First-principles data

formula	symmetry	system	method	volume [Å³ per atom]
rhombohedral RbPbCl3 (rubidium lead trichloride)	R-3c, rhombohedral	-	HSE06 hybrid DFT	35
triclinic Ag2CdSiSTe3	P1, triclinic	ordered, space group P1, 50% unlike pairs	GGA-PBEsol	28